First-principles data

Formula  Symmetry  System  Functional  Result
orthorhombic GeS  Pnma  neutral S vacancy, S-rich  r2SCAN+rVV10  unrelaxed formation energy 2.83 eV; change of net moment 0.0 μB
(010)-oriented Y6IrI10 surface  No. 2  top layer I, then I and Y, from the bulk band edges  hybrid DFT (HSE06)  ionization energy 4.23 eV